DFT results

r2SCAN+DMFT at 600 K with a fixed double counting, paramagnetic predicts that Mn8Ti3Sc (No. 160) (double counting: fixed, bands: r2scan, kelvin: 600) has a band gap of the paramagnetic state from DMFT of 0.0 eV, an effective mass enhancement from dynamical mean-field theory of 1.40, an electronic specific heat coefficient γ per formula unit from dynamical mean-field theory of 63.4 mJ/(mol K²), a largest long-lived local moment along one axis in paramagnetic DMFT of 0.40 μB and a largest instantaneous local magnetic moment along one axis from DMFT of 2.00 μB.
r2SCAN gives CrPt2 (I4/mmm) a maximum magnetic moment on an individual atom of 2.82 μB, a net magnetization of 0.00 T, a Fermi-level spin polarization magnitude of 0.00 % and a lowest energy among non-FM spin configurations, referenced to FM of -381.9 meV per magnetic atom.
r2SCANh gives OsCrO4 (No. 14) a computed lowest direct bandgap of 1.45 eV and a ρ of 8.19 g cm⁻³.
r2SCAN predicts that the Al6Ni7Na3O24(100) surface (No. 38) has a surface energy γ of 0.5 J/m2.
r2SCAN+rVV10 gives WTa2O7 (No. 14) a cell volume per atom of 12 Å^3/atom.
r2SCAN+rVV10 predicts that Tl2Sb2S (No. 166) has a ρ of 7.43 g cm⁻³, an E_compound − E_competing phases of 25 meV atom⁻¹, an E_coh per atom of 2.90 eV/atom and a density of states at the Fermi level of 0.11 per eV per atom.
r2SCAN gives RuAl2O5 (No. 14) a ρ of 5.29 g cm⁻³, an E_compound − E_competing phases of 23 meV atom⁻¹, an E_coh per atom of 5.95 eV/atom and a density of states at the Fermi level of 0.17 per eV per atom.
r2SCAN+rVV10 gives YMgCl4 (P-3m1) (remark: the magnetic order is undecided) a maximum magnetic moment on an individual atom of 0.33 μB and a net magnetization of 0.00 T.